Calculations on tricarbonyl(cycloheptatriene)molybdenum adsorbed on a-HfO2 (6.7 OH/nm²) (1.19 nm² surface unit cell) with r²SCAN+rVV10 (remark: one patch of a glass that a learned potential made) yield a shortest O–Hf distance between the molecule and the surface (O in the molecule, Hf in the surface) of 2.47 Å, a shortest O–H distance between the molecule and the surface (O in the molecule, H in the surface) of 2.25 Å and a total Bader charge of the adsorbed molecule of -0.01 e.